{"compound": "4H-SiC", "space_group": "P63mc", "system": "Si on C's site next to Ti on Si's site, 4H polytype, charge +3, spin 1/2, on the quasi-cubic site of C and the quasi-cubic site of Si, about Cs symmetry, nucleus: Si with 4 C at 1.81 to 1.93 Å, 1 Ti at 2.29 Å and 3 Si at 2.41 to 2.45 Å, part of the defect, 2.29 Å from the atom with the most spin", "method": "r2SCAN on HSE06 geometries", "remark": "the ground state is unsure", "site spin magnetisation (Voronoi-cell integration) [electrons]": 0.004}
{"compound": "HfO2", "space_group": "Pca21", "system": "F on O's site next to La on Hf's site, charge +1, spin 1/2, on the O site with 3 Hf at a mean 2.10 Å, about C1 symmetry, nucleus: Hf with 7 O at 2.02 to 2.26 Å, 2.1 Å from the atom with the most spin", "method": "HSE", "remark": "a lower, rearranged state exists; the electron may be partly the host's own", "site spin magnetisation (Voronoi-cell integration) [electrons]": -0.012, "l = 0 projected spin population in the atom's PAW sphere [electrons]": -0.001, "integrated d spin density inside the atomic PAW sphere [electrons]": -0.012}
{"compound": "HZO (HfZrO₄)", "space_group": "Pc, monoclinic", "system": "Al–Y complex (Al_Zr–Y_Zr), polar orthorhombic phase, Hf and Zr in alternate (001) planes, charge -1, spin 1/2, about C1 symmetry, nucleus: Hf with 7 O at 2.03 to 2.30 Å, 2.3 Å from the atom with the most spin", "method": "DD-PBE0 on HSE06 geometries", "remark": "this charge is never the stable one", "site spin magnetisation (Voronoi-cell integration) [electrons]": -0.007}
{"compound": "c-silicon", "system": "substitutional S atom, charge +1, spin 1/2, about Td symmetry, nucleus: Si with 4 Si at 2.35 to 2.37 Å, 3.77 Å from the atom with the most spin, mean of 12 alike", "method": "r2SCAN on HSE06 geometries", "site spin magnetisation (Voronoi-cell integration) [electrons]": 0.009}
{"compound": "alpha-aluminum oxide", "space_group": "R3̄c, rhombohedral", "system": "Co at the Al position, charge +1, spin 1/2, about C3 symmetry, nucleus: Al with 6 O at 1.84 to 1.98 Å, 2.8 Å from the atom with the most spin, mean of 3 alike", "method": "PBEsol on HSE06 geometries", "site spin magnetisation (Voronoi-cell integration) [electrons]": 0.001}
{"compound": "wurtzite gallium nitride", "space_group": "P6₃mc, hexagonal", "system": "Cd–F complex (Cd_Ga–Fᵢ), charge -1, spin 1/2, about C1 symmetry, nucleus: Cd with 4 N at 2.15 to 2.52 Å and 1 F at 2.37 Å, part of the defect, 2.52 Å from the atom with the most spin", "method": "PBEsol on HSE06 geometries", "site spin magnetisation (Voronoi-cell integration) [electrons]": 0.027}
{"compound": "zinc-blende indium phosphide", "space_group": "F4̄3m, cubic", "system": "C–Cd complex (C_P–Cd_In), charge -1, spin 1/2, about C3v symmetry, nucleus: P with 3 In at 2.53 to 2.55 Å and 1 Cd at 2.56 Å, 4.3 Å from the atom with the most spin, mean of 3 alike", "method": "r2SCAN on HSE06 geometries", "site spin magnetisation (Voronoi-cell integration) [electrons]": 0.024}
{"compound": "zinc-blende gallium phosphide", "space_group": "F4̄3m, cubic", "system": "O–S complex (O_P–S_P), charge +1, spin 1/2, about Cs symmetry, nucleus: P with 4 Ga at 2.34 to 2.37 Å, 6.03 Å from the atom with the most spin", "method": "HSE", "remark": "this charge is never the stable one", "site spin magnetisation (Voronoi-cell integration) [electrons]": 0.011, "l = 0 projected spin population in the atom's PAW sphere [electrons]": 0.001, "l = 1 component of the spin population in the atom's PAW sphere [electrons]": 0.006}